CsVO2(SeO3) (P21), (100) surface, ending in Cs over O, O, half a plane of O, V and Se, from the bulk band edges
functional: r2SCAN
electron affinity: 3.50 eV